Within HSE12s, Rb₂AgRhCl₆ (110) (Fm3̄m) (10.5 Å film) is found to have a calculated E_gap of 2.18 eV.
ordered ZnSi₀.₅Ge₀.₅As₂ (Ama2) was studied in HSE06 (remark: doubtful: it includes the strain energy of another functional's geometry), where its ΔH_f equals -0.22 eV atom⁻¹.
Within PET-MAD-S 1.6+D3(BJ) (machine-learned potential), ordered CdSnAs₁.₅Sb₀.₅ (P1) is found to have a mean atomic volume of 29.4 A^3/atom.
A Hg-on-Tl substitution (Hg_Tl) in TlPdF₃ (Pm3̄m) (1 in 8) was studied in vdW-DF3-opt2 (remark: doubtful: it includes the strain energy of another functional's geometry), where its substitution energy equals 2.00 eV.
Al2GaTe3 (C2/m) was studied in PET-OMat-S (machine-learned potential), where its Voigt–Reuss–Hill shear modulus equals 24.84 GPa, its E_Hill equals 63.07 GPa, its maximum phonon frequency at Γ (simulation cell) equals 268.1 1/cm, its Poisson's ratio (Voigt–Reuss–Hill average) equals 0.270, its polycrystalline longitudinal elastic wave velocity v_l equals 3.799 km/s and its polycrystalline transverse sound velocity equals 2.134 km/s.
Within LDA, ordered CuIn₀.₅Al₀.₅S₂ (Fmm2) is found to have a calculated E_gap of 0.39 eV.
Te substituting for P (9-fold site) in Pd2P (Cmc21) (8.33% Te) was studied in PBEsol, where its N(E) within ~0.4 eV of E_F equals 0.341 states/eV per atom.
MnPdS₂ (R3̄m) was studied in PBEsol (remark: doubtful: it relaxed to a cell whose proportions differ from the given one's by over 8%), where its lowest zone-center optical phonon frequency (negative if imaginary) equals 98.39 1/cm.
Within r²SCAN, Al₅InP₂As₃Sb (Pmm2) is found to have a compression modulus of 73 GPa.
Within HSE12s, NiAgAl₃ (112̄0) (R3m) (4.2 Å film) (remark: doubtful: the cells may differ in a second way, such as a distortion that only some of them made, so their differences needn't come from the stated change) is found to have a N(E) within ~0.2 eV of E_F of 0.480 states/eV per atom.
MnCr₂GeS₆ (R3) was studied in HSE12, where its calculated E_LUMO − E_HOMO equals 1.464 eV and its maximum local spin moment equals 4.489 μ_B.
A Cu-on-Ni substitution (Cu_Ni) in TiRuNiAl (F4̄3m) (1 in 8) was studied in PBEsol, where its N(E) within ~0.4 eV of E_F equals 0.670 states/eV per atom.